Simulation summary

The (10-10) surface plane of LiC₆ in P6/mmm, #191 (3.7 Å film) was studied in r2SCAN meta-GGA (remark: doubtful: it includes the strain energy of another functional's geometry), where its surface energy γ equals 3.82 J m-2.
A sheet of Pt2STe in R3m (1 layer) was studied in optB88-vdW, where its calculated bandgap energy equals 0.00 eV.
Lead at the sodium position (PbNa) in FeNaO₂ in C2/m, #12 (1 in 8) was studied in r2SCAN meta-GGA (remark: doubtful), where its net spin magnetisation per cell equals 0.317 Bohr magnetons and its highest spin magnetic moment among all atomic sites equals 4.037 Bohr magnetons.
A (001) surface slab of NaCl (about 14 Å thick, with Ag for the outermost Na) was studied in GGA-PBEsol, where its valence band maximum below the vacuum level equals 5.82 eV.
Within r2SCAN meta-GGA, the (010) surface plane of Pt₂SSe₂Te in Cm, #8 (5.7 Å film) is found to have a N(E) within ~0.2 eV of EF of 0.401 states/eV per atom.
Sn₃SiGe₂C₂ in P3m1, #156 was studied in SCAN (remark: doubtful: it includes the strain energy of another functional's geometry), where its enthalpy of formation equals 0.56 eV atom⁻¹.
Within HSE03, a (110) surface slab of ZnCuO₂ (about 8 Å thick ({110} on the underlying tetragonal axes)) (remark: doubtful: this k-mesh is coarse for a metal) is found to have a valence band maximum below the vacuum level of 4.97 eV.
A sheet of SnGe2Bi3Sb3Se12 was studied in revPBE (remark: doubtful: it includes the strain energy of another functional's geometry), where its enthalpy of formation equals -0.26 eV atom⁻¹.
Within PET-OMAD-S (machine-learned potential), Zr5Al2C3 in R-3m is found to have an enthalpy of formation of -0.77 eV atom⁻¹.
Within PBEsol+D3, a neutral antimony vacancy defect (VSb) (site 5 of 5) in AlGa₄Sb₅ in Cm, #8 (30-atom cell) (remark: doubtful: the moment doesn't fit the electron count, so bands are partly filled on this k-mesh) is found to have a net spin magnetisation per cell of 0.555 Bohr magnetons and a highest spin magnetic moment among all atomic sites of 0.111 Bohr magnetons.
The (11-20) surface plane of BiNaS₂ in R-3m, #166 (8.1 Å film) was studied in r2SCAN meta-GGA, where its EA equals 2.76 eV.
Pd₃K₂Te₄ in Fddd, #70 was studied in GGA-PBE, where its average electron effective mass equals 0.46 m0.
PbSrF₄ in R-3m, #166 was studied in GGA-PBE, where its average electron effective mass equals 0.60 m0.
Within GGA-PBE, the (101) surface plane of Ni₂B in I4/mcm, #140 (6.5 Å film) is found to have a surface energy γ of 2.26 J m-2.
The (100) surface plane of NiCoBaAs₂ in I-4m2, #119 (7.9 Å film) was studied in GGA-PBEsol, where its N(E) within ~0.2 eV of EF equals 0.669 states/eV per atom.
NiPtSi in I-4m2, #119 was studied in GGA-PBEsol, where its N(E) within ~0.2 eV of EF equals 0.500 states/eV per atom and its average vF equals 5.727 10⁵ m/s.